[r2SCAN+rVV10//rev-vdW-DF2] N(CH3)2 dissociation step Mo((CH3)3CN)2(N(CH3)2)2* → Mo((CH3)3CN)2(N(CH3)2)* + N(CH3)2* on Mo(321), CH3 precoverage 5.4 nm⁻², surface cell area 1.67 nm² (remark: the same calculation in rev-vdW-DF2 missed its lab check on clean surfaces' barriers; the barrier may be far too high, as the path may not begin at the reactant's lowest pose; the saddle has no imaginary mode on a rigid slab; the layer rearranges into a higher form than its reference, and a lower one may exist; the search may have missed a lower arrangement of the layer): energy of the transition state relative to the gas-phase reactant = -1.54 eV, energy of the transition state less that on the clean surface, both relative to the gas = 3.64 eV
[PW6B95-D3(BJ)//ωB97X-D3(BJ)] reactant complex of the gas-phase abstraction Ir(Me-amd)(CO)2 + CH3 → Ir(CH3NC(CH3)NCH2)(CO)2 + CH4, doublet; Me-amd: N,N'-dimethylacetamidinate (remark: not checked against measurements): enthalpy at 298 K relative to the separated reactants = -6.4 kJ/mol
[GGA-PBEsol] (101) surface of α-cristobalite SiO2 with 4.9 Q³ silanols/nm², band of the bend of OH bonded to Si and Sn (one mode per cell) at the reacting site after the step Sn-O-H* + HfCl4 → Sn-O-HfCl3* + HCl (earlier: SnCl4 binds at O-H and loses Cl as HCl, then H2O replaces the grafted group's Cl with OH, releasing HCl (three times)), cell area 1.6 nm² (remark: not checked against measurements; the product may have lower forms; rough, from few k-points): infrared intensity (per cell, summed over both in-plane directions) = 140 km/mol
[LAK on r2SCAN+rVV10 geometries] 2H-WSe2 (P63/mmc) with Ti on 12.5% of the W sites (2.0×10²¹ cm⁻³), bulk layered crystal, periodic array of neutral dopants, at the undoped r2SCAN+rVV10 lattice, no spin-orbit coupling (remark: not checked against measurements; its carriers are neither clearly free nor bound; the valence band edge is ill-defined): shift on doping of the lowest level into which the valence band edge splits = -0.659 eV, spectral weight of the lowest level into which the valence band edge splits = 15 %, shift on doping of the second-lowest level into which the valence band edge splits = 0.381 eV, spectral weight of the second-lowest level into which the valence band edge splits = 83 %
[r2SCAN+rVV10 on rev-vdW-DF2 geometries] pristine (111) facet of Pt, ordered monolayer of the alcohol C8H18O (R-OH → RO* + ½ H2, R = octyl), surface density 4.28 molecules per nm², 2 in each cell (remark: this kind of calculation missed its lab check; such changes were mostly too negative): change in work function on coating = -1.33 eV
[r2SCAN+rVV10] pristine Ru(0001) slab, band of the bend of SiH bonded to three Ru (the higher in wavenumber of 2 such; one mode per cell) at the reacting site after the step SiH3(NiPr2) → SiH3* + NiPr2*, cell area 1.0 nm² (remark: not checked against measurements; the product may have lower forms): infrared intensity (per cell, field normal to the surface) = 0.0 km/mol
[ωB97M-V/SMD//B3LYP-D4] acid hydrolysis of the Si–Si bond in the silicon cluster model Si(SiH3)3-SiH3 by H3O⁺ in aqueous solution, 3 additional explicit water molecules, 1 M etchant, dissociative pathway (remark: this method missed its lab check; probably too high, as the hydronium must stay beside the bond): gas-phase electronic part of the Gibbs energy barrier at 25 °C = 116.0 kJ/mol, continuum solvation part of the Gibbs energy barrier at 25 °C = 48.1 kJ/mol, zero-point part of the Gibbs energy barrier at 25 °C = -4.4 kJ/mol, thermal enthalpy part of the Gibbs energy barrier at 25 °C = 0.0 kJ/mol, entropic (-TΔS) part of the Gibbs energy barrier at 25 °C = 52.7 kJ/mol
[rev-vdW-DF2 with spin-orbit coupling] a bilayer of H-MoSeTe (Te-Mo-Se from the bottom) on H-MoSeTe (Se-Mo-Te from the bottom) in AbA BcB stacking, sites lettered from the bottom, anions in capitals (remark: not checked against measurements): splitting of the top two valence bands at K = 51 meV, mean electrostatic potential at the upper layer's atoms minus the lower's = -30.0 mV
[DD-r2SCAN] monoclinic hafnium dioxide (P21/c), complex of a vacant O site and a substitutional Al impurity at the Hf site, O site in a shell of 3 Hf, mean radius 2.08 Å, charge states 0 and -1 with net moments of 1 μB and 0 μB respectively, the -1 state being metastable (remark: such barriers missed their lab check, and real ones can be far lower): classical capture barrier from the configuration-coordinate curves (electron capture at charge 0) = 0.02 eV, Marcus capture barrier (electron capture at charge 0) = 0.01 eV
[r²SCAN] amorphous In-Ga-Zn oxide (In:Ga:Zn = 4:1:1), O atom (bonded to 4 In; 3.01 Å from the defect) (the higher in shift of 2 such) at an O vacancy with one H 2.9 Å away (charge -1; as H on metal; the missing O was bonded to 3 In and 1 Zn; the metals nearest to the vacant site are In at 1.9 Å, In at 2.1 Å, Zn at 2.2 Å, In at 2.2 Å and In at 3.6 Å) (remark: not checked against measurements; a learned potential made the glass; it may ionize in a larger cell; metals trap two of the electrons, and in HSE06 such forms are almost never as stable as charge +1; without the cell's charged background, about 0.2 eV higher per unit of positive charge; with the core hole its sign may differ): initial-state O 1s binding-energy shift (relative to its element's mean in the defect-free film) = 0.16 eV, initial-state O 1s binding-energy shift (relative to the same atom without the defect) = 0.10 eV
[LAK on r2SCAN geometries] amorphous oxide of In and Ga in the atomic ratio 2:1, In atom (bonded to 5 O and 1 H; to 5 O without the defect; 2.09 Å from the defect) at interstitial H (charge -1; as H on metal; nearest metals Ga at 1.6 Å, In at 2.1 Å, Ga at 3.0 Å, Ga at 3.1 Å and Ga at 3.4 Å) (remark: such values missed their lab check, which had only other elements; a learned potential made the glass; usually not the lowest form at this charge): quadrupole coupling C_Q of ¹¹⁵In = -223 MHz
[r2SCAN + T-matrix and Boltzmann transport] cubic indium(III) phosphide (F-43m), substitutional Cr impurity at the In site, neutral charge state, spin moment 3 μB, defect density 1×10²⁰ cm⁻³, within the RTA at 300 K (remark: this method missed its lab check; leaves out scattering by the defect's spin or reorientation; rough, as its electronic state depends on the k-points): phonon frequency (below which 50% of the heat is carried) = 1.8 THz, phonon mean free path (below which 50% of the heat is carried) = 58 nm
[r2SCAN+rVV10] pristine tungsten (110) substrate, surface W atom (bonded to 10 W, and to N of the adsorbate; 0.1 Å above the adsorbate-free surface's top heavy atom) beside intact adsorbed NF3, θ = 0.88 nm⁻² (remark: at best metastable, as a reacted form is lower): shortest bond length W-W = 2.74 Å, longest bond length W-W = 3.17 Å, bond length W-N (to the adsorbate) = 2.31 Å
[a mean-field microkinetic model on r2SCAN+rVV10//rev-vdW-DF2 (worse than guessing on published processes)] thermal ALD of NiAl on Al-terminated NiAl(100) from Ni(iPr-dad)2, then Al(CH3CH(CH2)CH3)3, doses: 10 Pa for 2 s then 100 Pa for 10 s, with 5 s purges, iPr-dad: 1,4-diisopropyl-1,4-diazabutadiene (remark: this model missed its lab check; the model has no sink for the precursor's carbon, so any that stays limits growth; the cycles deposit an excess of the co-reactant's metal, with solid C favoured; the co-reactant alone keeps depositing its own metal): net Al growth per cycle (200 °C) = 2.4 atoms/nm², net Ni growth per cycle (200 °C) = 0.00 atoms/nm²
[PBE0-D3(BJ)//ωB97X-D3(BJ)] gas-phase ligand exchange Ni(tmeda)Cl2 + AlI3 → Ni(tmeda)ClI + AlClI2, tmeda: tetramethylethylenediamine (remark: not checked against measurements): reaction enthalpy at 298 K = -25.3 kJ/mol
[GGA-PBEsol] Ge_1 on Al(110) (remark: the same calculation in r2SCAN+rVV10 missed its lab check on barriers): hopping diffusion barrier in the easiest direction = 0.691 eV, hopping diffusion barrier in the second easiest direction = 0.899 eV, barrier for exchange with a surface atom = 0.829 eV